First-principles data

crystal, symmetry, case, functional, remark, result
pristine Co(0001), -, "reaction BuPO3H2 → C4H10O3P* + H* (by C-H scission; BuPO3H2 = butylphosphonic acid), in-plane cell area 1.47 nm²", rev-vdW-DF2//r2SCAN+rVV10, r2SCAN+rVV10 missed its lab check on barriers, "ETS − EIS, with the adsorbed state as initial state (IS) 0.90 eV; transition-state level, with the zero of energy at the separated reactants -0.35 eV"
clean p(2×2)-reconstructed Ge(100) surface with asymmetric (buckled) dimers after uptake of 12.5 O atoms/nm², -, "removal of one surface atom as Ge(g), 1.28 nm² slab cell", rev-vdW-DF2//r2SCAN+rVV10, "not checked against measurements; a rebuilt layer, which a real surface needn't reach; an upper bound", "removal energy of the most easily removed site found, with surface species providing any ligands 5.35 eV"
CH4 adsorbed on Al/Ni-terminated NiAl(110) precovered with 8.5 CH3 per nm², -, 0.94 nm² cell, rev-vdW-DF2, -, net adsorbate charge (Bader partitioning of the electron density) -0.01 e; adsorption-induced work function change -0.04 eV; highest-frequency harmonic mode of the adsorbate 3059 cm^-1
cubic RuAl (ruthenium aluminide), Pm-3m, "Pd diffusion by exchange with a vacancy, substituting for Ru, as a complex with a vacant Ru site", r2SCAN, not checked against measurements, "vacancy–solute binding energy, positive for attraction 0.14 eV"
interstitial N at the coincidence interface of NiAl(110) with two sheets of graphene, -, "one solute per 1.04 nm² of interface, 9:20 surface-cell match, rotation angle 30°, graphene under 0.8% and -1.2% in-plane strain", r2SCAN+rVV10, "not checked against measurements; an idealized interface, with no sites tried inside the graphene", free-surface segregation energy from an interstitial site in bulk NiAl (negative if bound) (solute on the graphene fracture surface) 2.97 eV
rock-salt TiC, Fm-3m, -, r2SCAN with spin–orbit coupling, not checked against measurements, spin-summed Fermi surface area 13.1 Å⁻²; average Fermi velocity 6.94 ×10⁵ m/s; Fermi-level DOS per atom 0.125 states/(eV atom)
gaseous (SiH2O)3, -, name: cyclotrisiloxane, r2SCAN-D4//ωB97X-D3(BJ), this method's mean absolute error is over its lab check's limit, vertical IP 9.83 eV
amorphous In-Zn-O with In:Zn = 1:1, -, "In atom (bonded to 5 O; 2.85 Å from the defect) at interstitial H (charge +1; as a hydroxyl; nearest metals Zn at 2.3 Å, Zn at 2.5 Å, In at 2.7 Å, Zn at 2.7 Å and In at 2.9 Å)", r2SCAN, "not checked against measurements; a learned potential made the glass; includes a lasting rearrangement of the glass; without the cell's charged background, about 0.2 eV higher per unit of positive charge; with the core hole its sign may differ", initial-state In 1s binding energy relative to the average for indium in the defect-free film 0.24 eV; initial-state indium 1s core-electron binding energy minus that of the same atom without the defect 0.13 eV